Simulation summary

MACE-MPA-0 (machine-learned potential) predicts that Ni$_{4}$Pd$_{8}$PtCo$_{3}$ (R3m, No. 160) (remark: doubtful: the cell and its end members may not have kept one structure) has a ΔH$_{mix}$ relative to CoPd$_{2}$Ni (R3m) and PtPd$_{2}$Ni (R3m) of 1.598 meV atom⁻¹.